Computed values

[optB88-vdW//rev-vdW-DF2] CH₃CO* dissociation to CH₂CO* + H* at the (111) surface of rhodium (remark: the same calculation in rev-vdW-DF2 missed its lab check): E_TS − E_IS, with the adsorbed reactant as initial state = 0.86 eV
[rev-vdW-DF2] reaction MoCpN* → Mo(Cp)* + N* on Mo/N-terminated β-Mo2N(001) (remark: this method missed its lab check): E_TS − E_IS, with the adsorbed reactant as initial state = 0.58 eV
[r²SCAN+rVV10//rev-vdW-DF2] the reaction N2O* → N2* + O* on Ru(0001) (remark: the same calculation in rev-vdW-DF2 missed its lab check): E_TS − E_IS, with the adsorbed reactant as initial state = 0.02 eV, energy of the activated complex relative to the reactant in the gas phase = -1.44 eV
[optB88-vdW//rev-vdW-DF2] SiBr₃* dissociation to SiBr₂* + Br* at the (111) surface of molybdenum (remark: the same calculation in rev-vdW-DF2 missed its lab check): E_TS − E_IS, with the adsorbed reactant as initial state = 0.11 eV
[RPBE//rev-vdW-DF2] the reaction SiBrI* → SiI* + Br* on Si-terminated C54-TiSi2(111) (remark: the saddle has no imaginary mode on a rigid slab): E_TS − E_IS, with the adsorbed reactant as initial state = 0.64 eV
[RPBE//rev-vdW-DF2] CH₃CH(CH₃)NH* → CH₃CH(CH₃)N* + H* on the Si-terminated CoSi₂(111) surface: E_TS − E_IS, with the adsorbed reactant as initial state = 1.53 eV
[RPBE//rev-vdW-DF2] the reaction CH3NCH2* → CH3NCH* + H* on Si-terminated NiSi2(111): E_TS − E_IS, with the adsorbed reactant as initial state = 0.88 eV, energy of the activated complex relative to the reactant in the gas phase = 0.29 eV
[rev-vdW-DF2] elementary step *SiH₂F₂ → *SiHF₂ + *H on tetragonal-phase MoSi₂(110) with mixed Mo/Si termination (remark: this method missed its lab check; it probably has a faster way to split): E_TS − E_IS, with the adsorbed reactant as initial state = 0.05 eV, energy of the activated complex relative to the reactant in the gas phase = -1.21 eV
[optB88-vdW//rev-vdW-DF2] the reaction Al(CH3)BrCl* → Al(CH3)Cl* + Br* on Al-terminated Al3Ti(110) (remark: the same calculation in rev-vdW-DF2 missed its lab check; the top lies below the separated reactants or products): E_TS − E_IS, with the adsorbed reactant as initial state = 0.13 eV, energy of the activated complex relative to the reactant in the gas phase = -1.67 eV
[r²SCAN+rVV10//rev-vdW-DF2] reaction Cu(dmap)* → Cu* + dmap* on Al-terminated θ-CuAl2(001), dmap: 1-dimethylamino-2-propoxide (remark: the same calculation in rev-vdW-DF2 missed its lab check; the saddle has no imaginary mode on a rigid slab; the surface itself rearranges): E_TS − E_IS, with the adsorbed reactant as initial state = 0.41 eV
[r²SCAN+rVV10//rev-vdW-DF2] the reaction CFC(O)O* → CC(O)O* + F* on Ir(111) (remark: the same calculation in rev-vdW-DF2 missed its lab check): E_TS − E_IS, with the adsorbed reactant as initial state = 0.58 eV
[r²SCAN+rVV10//rev-vdW-DF2] the reaction SiClI3* → SiClI2* + I* on Ni-terminated δ-Ni2Si(100) (axes b < a < c) (remark: the same calculation in rev-vdW-DF2 missed its lab check; the saddle has no imaginary mode on a rigid slab; the barrier may be too low, as DFT didn't follow the whole path; the saddle is mainly another motion than the bond's breaking): E_TS − E_IS, with the adsorbed reactant as initial state = 0.11 eV, energy of the activated complex relative to the reactant in the gas phase = -1.96 eV
[rev-vdW-DF2] the reaction CH3NC(CH3)(O)NCH3* → Me-amd* + O* on Cu(111), Me-amd: N,N'-dimethylacetamidinate (remark: this method missed its lab check): E_TS − E_IS, with the adsorbed reactant as initial state = 0.19 eV
[rev-vdW-DF2] surface reaction COOH_ads → CO_ads + OH_ads over Co(0001) (remark: this method missed its lab check; the saddle is mainly another motion than the bond's breaking): E_TS − E_IS, with the adsorbed reactant as initial state = 0.37 eV
[optB88-vdW//rev-vdW-DF2] decomposition of adsorbed cyclic CH(SiH₃)CHCHCHCH to adsorbed cyclopentadienyl and adsorbed SiH₃ on the silicon-terminated (011) surface of IrSi (axes ordered b < a < c) (remark: the same calculation in rev-vdW-DF2 missed its lab check; a much lower path may exist; it probably has a faster way to split): E_TS − E_IS, with the adsorbed reactant as initial state = 2.21 eV, energy of the activated complex relative to the reactant in the gas phase = 0.64 eV
[RPBE//rev-vdW-DF2] the reaction AlH2(MeCp)* → AlH2* + (MeCp)* on Al/Sc-terminated Al3Sc(111) (remark: DFT didn't follow the whole path): E_TS − E_IS, with the adsorbed reactant as initial state = 0.66 eV, energy of the activated complex relative to the reactant in the gas phase = -0.29 eV
[RPBE//rev-vdW-DF2] the reaction W(CH3C(CH2)(CH3)N)* → W* + CH3C(CH2)(CH3)N* on W(110) (remark: the saddle is mainly another motion than the bond's breaking): E_TS − E_IS, with the adsorbed reactant as initial state = 0.21 eV
[rev-vdW-DF2] dissociation of adsorbed CH₂N into adsorbed HCN and H on Ni/Si-terminated NiSi(010) (b < a < c setting) (remark: this method missed its lab check): E_TS − E_IS, with the adsorbed reactant as initial state = 1.05 eV
[optB88-vdW//rev-vdW-DF2] dissociation of Al(CH₃CH(CH₃)O)Cl₂* into AlCl₂* and CH₃CH(CH₃)O* on Al-terminated γ-TiAl(110) (remark: the same calculation in rev-vdW-DF2 missed its lab check): E_TS − E_IS, with the adsorbed reactant as initial state = 0.86 eV, energy of the activated complex relative to the reactant in the gas phase = -1.81 eV
[rev-vdW-DF2] the reaction SiCl3N(CH3)2* → SiCl2N(CH3)2* + Cl* on Si-terminated TaSi2(10-12) (remark: this method missed its lab check): E_TS − E_IS, with the adsorbed reactant as initial state = 0.57 eV, energy of the activated complex relative to the reactant in the gas phase = -0.17 eV
[rev-vdW-DF2] SiHI(ads) → SiI(ads) + H(ads) on Si-terminated tetragonal WSi₂(112) (remark: this method missed its lab check; the barrier may be too low, as DFT didn't follow the whole path): E_TS − E_IS, with the adsorbed reactant as initial state = 0.56 eV
[r²SCAN+rVV10//rev-vdW-DF2] dissociation of adsorbed Al(C₂H₅)Cl into adsorbed Al(C₂H₅) and Cl on the Al/Ir-terminated IrAl(110) surface (remark: the same calculation in rev-vdW-DF2 missed its lab check): E_TS − E_IS, with the adsorbed reactant as initial state = 0.15 eV
[r²SCAN+rVV10//rev-vdW-DF2] the reaction SiCl2I* → SiCl2* + I* on Si-terminated ZrSi2(021) (axes c < a < b) (remark: the same calculation in rev-vdW-DF2 missed its lab check): E_TS − E_IS, with the adsorbed reactant as initial state = 0.15 eV
[optB88-vdW//rev-vdW-DF2] amidinate ligand loss from Al(N(CH₃)₂)2(Me-amd)* to give Al(N(CH₃)₂)2* and Me-amd* on Al/Co-terminated CoAl(110), Me-amd: N,N'-dimethylacetamidinate (remark: the same calculation in rev-vdW-DF2 missed its lab check; the program warned about an electronic state): E_TS − E_IS, with the adsorbed reactant as initial state = 0.39 eV, energy of the activated complex relative to the reactant in the gas phase = -1.87 eV